RuCoSrO5 (P21/c, #14)
functional: r2SCAN+U
average volume per atom: 12.5 Å³/atom

Mo2O3 (P4/mbm)
functional: r2SCAN+rVV10
average volume per atom: 13.2 Å³/atom